HSE06 ΔSCF run on SiO2 on Si(001), Si atom (bonded to 4 Si at 2.34 to 2.36 Å; 3.0 Å from the defect's centre; 6.5 Å into the Si from the interface) at interstitial H (charge +1; 7.0 Å into the Si from the interface) in a stack (remark: atoms' shifts narrowly missed their lab check; one small model of the interface; the frozen core made Si's shifts 12% too large in test molecules) finished: Si 2p core-level shift relative to the mean binding energy inside defect-free Si = 0.44 eV
HSE06 ΔSCF run on SiO2/4H-SiC structure (polar faces) after nitridation, Si atom (bonded to 4 C at 1.87 to 1.96 Å; 2.5 Å from the defect's centre; 0.7 Å into the 4H-SiC from the interface at the Si face (0001) of 4H-SiC) at interstitial H (charge +1; 1.1 Å into the amorphous SiO2 from the interface at the Si face (0001) of 4H-SiC) in a stack (remark: atoms' shifts narrowly missed their lab check; one small model of the interface; the frozen core made Si's shifts 12% too large in test molecules) finished: Si 2p XPS chemical shift from the mean binding energy in the defect-free 4H-SiC interior = 0.70 eV